Within rev-vdW-DF2, the band of the O-H stretch of hydrogen-bonded OH bonded to Si (one mode per cell) at the reacting site after the step O-HfCl3* + O → O-HfOCl2* + Cl (earlier: HfCl4 binds at O-H and loses Cl as HCl) on α-cristobalite SiO2(101) with 4.9 single silanols per nm² (1.6 nm² cell) (remark: the product may have lower forms) is found to have an average length of the stretching bonds of 0.999 Å.

Within PBEsol, the band of the antisymmetric Si-Cl stretch of Cl bonded to Si (mixed with the symmetric Si-N stretch of NH bonded to two Si; 2 modes per cell) at the reacting site after the step N-H* + SiCl4 → N-SiCl3* + HCl on β-Si3N4(0001) with surface densities of 6.0 nm⁻² for NH2 and 6.0 nm⁻² for NH (supercell cross-section 1.5 nm²) (remark: the product may have lower forms) is found to have an average length of the stretching bonds of 2.056 Å.